## monoclinic Ge2SnF8 (C2/m)
HSE results
calculated band gap: 4.52 eV

## tetragonal GaB4As4Sb (I-4)
HSE results
formation energy: -0.02 eV/atom

## monoclinic CaAgGa4(110) surface (C2/m), 10.2 Å film
GGA-PBEsol results
density of states within about 0.2 eV of the Fermi level: 0.408 states/eV per atom

## IrRhAl4, (010)-oriented film, about 7 Å thick (on the ordered crystal's own axes), with Co for the outermost Al
HSE results
density of states within about 0.2 eV of the Fermi level: 0.297 states/eV per atom
largest spin moment on one atom: 2.126 μB

## monoclinic ordered AlAs0.1P0.7Sb0.2 (Pm)
r²SCAN results
remark: doubtful: it includes the strain energy of another functional's geometry
energy of mixing from Al5As4Sb and Al5P4Sb in the R-3m structure: 3.356 meV/atom

## h-GaTe, Ge-for-Te substitution, 1 in 16
r2SCAN+D3(BJ) results
lattice constant a: 4.080 Å
lattice constant c: 16.69 Å
mean distance from the doped site to its 3 nearest neighbours: 2.397 Å
change in volume per atom: -1.316 %

## monoclinic Y4PtSe2S (P2/m), Lu-for-Y substitution (next to 1 Pt, 2 S and 3 Se), 1 in 16
HSE results
density of states within about 0.4 eV of the Fermi level: 0.446 states/eV per atom

## rhombohedral ordered MgHf0.5Ti0.5O3 (R3)
r²SCAN results
volume: 10.7 Å³/atom

## Sc3Ru2Ir, (10-10)-oriented film, about 8 Å thick ({211} on the underlying cubic axes)
DFT-LDA results
calculated band gap: 0.00 eV

## monoclinic Y3Sc2InN6 (C2/m), Zr-for-Y substitution (site 1 of 2), 1 in 9
HSE results
calculated widest gap near the Fermi level: 1.544 eV
calculated gap between filled and empty levels: 0.000 eV

## orthorhombic CaAuMg2Ga (Fmm2)
r2SCAN+SOC results
volume: 22.3 Å³/atom

## rhombohedral PbSnSe2(11-20) surface (R-3m), 6.4 Å film
r²SCAN results
work function: 4.14 eV